PET-OMat-S (machine-learned potential) run on tetragonal Mo4CuGa (I422) finished: formation energy = 0.18 eV/atom
EAM (force field) run on tetragonal Mo2CuAl (P4/mmm), in the unit cell of Ti2CuAl (remark: doubtful: it relaxed to a cell whose proportions differ from the given one's by over 8%; without LO-TO splitting) finished: ω_max(Γ) = 270 1/cm
DFT (PBEsol) run on cubic Fe3In (Pm-3m) finished: electronic DOS in a window of about ±0.2 eV centered on the Fermi energy = 0.492 states/eV per atom, average Fermi velocity = 3.124 10⁵ m/s, near-E_F spin polarization = -53.65 %, Voigt–Reuss–Hill shear modulus = 66.68 GPa, VRH-averaged elastic modulus E = 177.1 GPa, C11 = 206.9 GPa
DFT-LDA run on rhombohedral KAgF6 (R-3m), under 4.5 GPa pressure finished: minimum optical phonon frequency ω_min at the Γ point (imaginary modes negative) = -84.31 1/cm, orientationally averaged electronic relative permittivity ε_r,∞ = 3.843, static refractive index n(0) averaged over directions = 1.960
LMBJ run on tetragonal ordered Cs0.25Rb0.75NaSe0.5Te0.5 (I4mm) finished: electron effective mass m* = 0.35 m0
optB86b-vdW run on monoclinic AcLaTl2Se3S (Pm) finished: directionally averaged hole effective mass (harmonic mean) = 0.376 m0
r2SCAN meta-GGA run on monoclinic HfTiRuPtSb2 (Cc), +0.8% uniaxial strain parallel to [010] finished: calculated smallest valence-to-conduction band gap at the same k-point = 1.149 eV
DFT (PBEsol) run on orthorhombic Zn3Se2Te (C222) finished: calculated smallest valence-to-conduction band gap at the same k-point = 0.157 eV
DFT-LDA run on tetragonal InMnP (P4/nmm), in the unit cell of MgMnP (remark: doubtful: it relaxed to a cell whose proportions differ from the given one's by over 8%) finished: magnetization M = 0.00 Bohr magnetons per atom
r2SCAN meta-GGA run on Sc5Nb2O12 (C2/m) finished: atomic volume = 11.6 Å3/atom
PET-OMat-S (machine-learned potential) run on 3C-GeC finished: ΔH_mix from the Fd-3m end members Ge and C = 366.2 meV/atom
HSE06 hybrid DFT run on rhombohedral HfSiCSn (R3m), in the unit cell of GeSiCSn finished: minimum optical phonon frequency ω_min at the Γ point (imaginary modes negative) = -222.4 1/cm
r2SCAN meta-GGA run on TiIrGe (P-6m2), -1.5% uniaxial strain along [0001] finished: minimum optical phonon frequency ω_min at the Γ point (imaginary modes negative) = 114.7 1/cm
r2SCAN meta-GGA run on tetragonal SrAg2GeSi (I4mm) finished: electron-phonon resistivity at 300 K = 11.4 micro-ohm cm
PET-OMAD-S (machine-learned potential) run on half-Heusler HfPtGe finished: bulk modulus B_0 = 157 GPa
HSE06 hybrid DFT run on tetragonal ordered Mg0.5Cd0.5Se (P-4m2), (100)-plane biaxial strain: -1.5% finished: calculated energy gap = 2.34 eV